Crystal	Case	Functional	Remark	Cl rise (t = 89.8 fs) [angstrom]
reconstructed OH-terminated amorphous InGaZnO4 surface with 3.4 HCl/nm² added	recoil ejection of Cl from the surface, outermost Cl atom with 1 Cl-Zn bond to the surface, 5.656 eV recoil along the outward surface normal, 1.16 nm² cell, 0 K, single trajectory	r²SCAN molecular dynamics	the fragment may still share charge with the slab where its flight was stopped; a learned potential made the glass	3.51